{"compound": "GaAlS3", "space_group": "Cm", "system": "temperature: 300", "method": "r²SCAN+rVV10", "κph ∥ c (300 K, BTE, r2SCAN) [W/m-K]": 9.09}
{"compound": "Cu3SnP7", "space_group": "P21/m", "system": "temperature: 300", "method": "r2SCAN", "κph ∥ c (300 K, BTE, r2SCAN) [W/m-K]": 2.66}
{"compound": "Ag2Be6GaAlO10", "space_group": "P-3m1", "system": "temperature: 300", "method": "r2SCAN", "κph ∥ c (300 K, BTE, r2SCAN) [W/m-K]": 10.81}
{"compound": "zinc-blende CdSe", "space_group": "F-43m", "system": "temperature: 300", "method": "r²SCAN+rVV10", "κph ∥ c (300 K, BTE, r2SCAN) [W/m-K]": 7.03, "observed": "CdSe (hexagonal, P63mc): thermal conductivity 6.9 W/(m K) (single crystal, along c, undoped)"}
{"compound": "Al4Rh2O9", "space_group": "P-3c1", "system": "temperature: 300", "method": "r2SCAN", "κph ∥ c (300 K, BTE, r2SCAN) [W/m-K]": 24.55}
{"compound": "Mg4BeSe5", "space_group": "I-4", "system": "temperature: 300", "method": "r²SCAN+rVV10", "κph ∥ c (300 K, BTE, r2SCAN) [W/m-K]": 15.07, "gain in phonon thermal conductivity at 300 K on removing isotope scattering (r2SCAN with a dispersion correction) [%]": 7.2}
{"compound": "TiPtSi", "space_group": "F-43m", "system": "temperature: 300", "method": "r²SCAN+rVV10", "κph ∥ c (300 K, BTE, r2SCAN) [W/m-K]": 30.37}
{"compound": "ZnGaGeN3", "space_group": "P21", "system": "temperature: 300, grain: 1000", "method": "r2SCAN", "κph ∥ c (300 K, BTE, r2SCAN) [W/m-K]": 74.90}